Computed values

compound  symmetry  system  method  remark  summed spin population Σρ(Ca) [electrons]  summed spin population Σρ(Hf) [electrons]  summed spin population Σρ(O) [electrons]  summed spin population Σρ(Ti) [electrons]
monoclinic HfO2  P21/c  Ca on Hf's site next to Ti on Hf's site, charge -1, spin 1/2, about C1 symmetry  hybrid DFT (HSE06)  this charge is never the stable one  0.01  -0.02  1.04  -0.02